Calculated properties

crystal; symmetry; system; functional; remark; result
monoclinic HfO2; P21/c; N on O's site next to Sn on Hf's site, charge 0, spin 1/2, on the O site with 3 Hf at a mean 2.08 Å, about C1 symmetry, nucleus: N with 1 Sn at 2.06 Å and 2 Hf at 2.16 to 2.19 Å, part of the defect and with the most spin; DD-PBE0 on HSE06 geometries; this charge is never the stable one; "¹⁴N Fermi contact hyperfine constant 21.4 MHz; nitrogen-14 anisotropic hyperfine parameter (A∥ − a)/2 38.4 MHz; CQ(¹⁴N) 5.64 MHz; atomic spin population (Voronoi partitioning) 0.882 electrons"
wurtzite GaN; P63mc; Fe on Ga's site next to interstitial N, charge 0, spin 2, about Cs symmetry, nucleus: N with 1 N at 1.31 Å, 1 Fe at 1.77 Å and 1 Ga at 1.86 Å, part of the defect, 1.77 Å from the atom with the most spin; HSE06; -; "¹⁴N Fermi contact hyperfine constant 3.25 MHz; nitrogen-14 anisotropic hyperfine parameter (A∥ − a)/2 4.77 MHz; CQ(¹⁴N) -4.01 MHz; EFG asymmetry (Vxx − Vyy)/Vzz 0.33; atomic spin population (Voronoi partitioning) 0.145 electrons; l = 0 projected spin population in the atom's PAW sphere 0.005 electrons"
wurtzite aluminum nitride; P63mc; palladium atom occupying an aluminum lattice site (PdAl), charge +2, spin 1/2, about Cs symmetry, nucleus: N with 3 Al at 1.90 to 1.95 Å and 1 Pd at 1.98 Å, 1.98 Å from the atom with the most spin, mean of 2 alike; DD-PBE0 on HSE06 geometries; -; "¹⁴N Fermi contact hyperfine constant 12.2 MHz; nitrogen-14 anisotropic hyperfine parameter (A∥ − a)/2 14.0 MHz; CQ(¹⁴N) 4.01 MHz; atomic spin population (Voronoi partitioning) 0.255 electrons"
monoclinic zirconium dioxide; -; nitrogen atom occupying an oxygen lattice site paired with a silicon atom occupying a zirconium lattice site (NO–SiZr), charge +2, spin 1/2, on the O site with 3 Zr at a mean 2.09 Å, about C1 symmetry, nucleus: N with 1 O at 1.36 Å, 1 Si at 1.84 Å and 1 Zr at 2.24 Å, part of the defect and with the most spin; PBEsol on HSE06 geometries; -; "¹⁴N Fermi contact hyperfine constant 24.3 MHz; nitrogen-14 anisotropic hyperfine parameter (A∥ − a)/2 36.3 MHz; atomic spin population (Voronoi partitioning) 0.670 electrons"
Si2N2O; Cmc21; Al on Si's site next to N on O's site, charge 0, spin 1, about C1 symmetry, nucleus: N with 3 Si at 1.69 to 1.74 Å, 2.74 Å from the atom with the most spin; DD-PBE0 on HSE06 geometries; -; "¹⁴N Fermi contact hyperfine constant 0.98 MHz; nitrogen-14 anisotropic hyperfine parameter (A∥ − a)/2 1.35 MHz; CQ(¹⁴N) -1.89 MHz; atomic spin population (Voronoi partitioning) 0.041 electrons"
β-silicon nitride; -; interstitial iridium atom (Ir_i), charge +2, spin 1/2, about Ci symmetry, nucleus: N with 3 Si at 1.75 to 1.76 Å and 1 Ir at 2.53 Å, 2.53 Å from the atom with the most spin, mean of 2 alike; DD-PBE0 on HSE06 geometries; -; "¹⁴N Fermi contact hyperfine constant 20.1 MHz; nitrogen-14 anisotropic hyperfine parameter (A∥ − a)/2 6.45 MHz; CQ(¹⁴N) -1.21 MHz; atomic spin population (Voronoi partitioning) 0.118 electrons"
h-boron nitride; P63/mmc; beryllium atom occupying a boron lattice site paired with a silicon atom occupying a boron lattice site (BeB–SiB), at the measured lattice, charge -1, spin 1/2, about C1 symmetry, nucleus: N with 2 B at 1.41 to 1.44 Å and 1 Si at 1.70 Å, 1.7 Å from the atom with the most spin; DD-PBE0 on HSE06 geometries; this charge is never the stable one; "¹⁴N Fermi contact hyperfine constant 19.4 MHz; nitrogen-14 anisotropic hyperfine parameter (A∥ − a)/2 2.95 MHz; CQ(¹⁴N) -0.96 MHz; atomic spin population (Voronoi partitioning) 0.057 electrons"
theta-aluminum oxide; -; nitrogen atom occupying an oxygen lattice site paired with a vacant aluminum site (NO–VAl), charge -2, spin 1, on the Al site with 4 O at a mean 1.77 Å and the O site with 3 Al at a mean 1.83 Å, about Cs symmetry, nucleus: N with 2 Al at 1.93 Å, part of the defect and with the most spin; PBEsol on HSE06 geometries; -; "¹⁴N Fermi contact hyperfine constant 24.0 MHz; nitrogen-14 anisotropic hyperfine parameter (A∥ − a)/2 -19.7 MHz; CQ(¹⁴N) -5.93 MHz; atomic spin population (Voronoi partitioning) 1.657 electrons"
bixbyite yttria; -; fluorine atom occupying an oxygen lattice site paired with a nitrogen atom occupying an oxygen lattice site (FO–NO), charge -1, spin 1/2, about C1 symmetry, nucleus: N with 4 Y at 2.22 to 2.29 Å, part of the defect, 4.83 Å from the atom with the most spin; PBEsol on HSE06 geometries; this charge is never the stable one; "¹⁴N Fermi contact hyperfine constant 0.52 MHz; nitrogen-14 anisotropic hyperfine parameter (A∥ − a)/2 0.03 MHz; CQ(¹⁴N) -0.54 MHz; atomic spin population (Voronoi partitioning) 0.000 electrons"
cubic indium(III) oxide; -; aluminum atom occupying an indium lattice site paired with a nitrogen atom occupying an oxygen lattice site (AlIn–NO), charge 0, spin 1/2, on the In site with 6 O at a mean 2.18 Å, about C1 symmetry, nucleus: N with 1 Al at 2.01 Å and 3 In at 2.16 to 2.47 Å, part of the defect and with the most spin; HSE06; -; "¹⁴N Fermi contact hyperfine constant 22.4 MHz; nitrogen-14 anisotropic hyperfine parameter (A∥ − a)/2 36.2 MHz; CQ(¹⁴N) 5.48 MHz; EFG asymmetry (Vxx − Vyy)/Vzz 0.09; atomic spin population (Voronoi partitioning) 0.826 electrons; l = 0 projected spin population in the atom's PAW sphere 0.018 electrons"